{"compound": "tetragonal Cr1 N2 Ti1", "space_group": "No. 123", "method": "DFT-PBEsol", "remark": "doubtful: the cell and its end members may not have kept one structure", "energy of mixing from TiN and CrN in the Fm-3m structure [meV/atom]": -33.47}